Simulation summary

crystal, symmetry, case, theory, remark, result
GdPtSi(110), No. 109, 11.6 Å film, HSE06 hybrid DFT, -, D(E) averaged from about 0.2 eV below to about 0.2 eV above E_F 0.410 states/eV per atom; spin polarization ratio near the Fermi energy 9.39 %; largest local magnetic moment (spin contribution) 7.133 μ_B
Sc2MnNiO6, No. 14, -, HSE06 hybrid DFT, not the ground state, mean atomic volume 9.8 Å³ per atom
BaPbTiSnO6, No. 47, -, SevenNet-l3i5+D3(BJ) (machine-learned potential), -, "VRH shear modulus G 87.27 GPa; Young's modulus (Voigt–Reuss–Hill average) 221.4 GPa; highest Γ-point phonon frequency of the simulation cell 733.9 cm⁻¹; Poisson's ratio (Voigt–Reuss–Hill average) 0.268; speed of sound (longitudinal, polycrystalline) 6.043 km s⁻¹; transverse sound velocity v_t of the polycrystalline aggregate 3.400 km s⁻¹"
HfSSe, C2/m, "sheet, 2 layers", vdW-DF-cx, -, E_vac − E_CBM 5.24 eV
Ge2HfTiO6, No. 160, -, HISS, -, calculated lowest direct bandgap 4.232 eV
CaNi3, R-3m, -, SevenNet-l3i5 (machine-learned potential), -, formation energy from the elements -0.18 eV per atom
GaAl4N5(110), No. 87, 18.3 Å film, r2SCAN meta-GGA, -, calculated lowest direct bandgap 2.926 eV
FeCo7, P-6m2, "(11-20) surface, 6.1 Å film", DFT-LDA, "doubtful: the cells may differ in a second way, such as a distortion that only some of them made, so their differences needn't come from the stated change", D(E) averaged from about 0.2 eV below to about 0.2 eV above E_F 1.152 states/eV per atom
CdZnS2, I-42d, "(110) surface, 7.9 Å film", HSE12s, -, E_vac − E_CBM 3.64 eV
CaCu2GaGe(010), No. 44, 12.2 Å film, optB88-vdW, doubtful: it includes the strain energy of another functional's geometry, surface energy σ 1.20 J/m2
NbIrCu4, No. 216, "neutral Nb antisite on the Cu site, 24-atom cell, from the pure elements", r2SCAN meta-GGA, -, E_f 1.72 eV
Sn2HfF8, -, "Ga at the Sn position in a sheet, 1 in 8", HSE06 hybrid DFT, -, calculated maximum gap around the Fermi energy 2.512 eV; calculated energy of the lowest unoccupied state relative to the highest occupied state 2.512 eV; total spin moment m_s of the cell 1 μ_B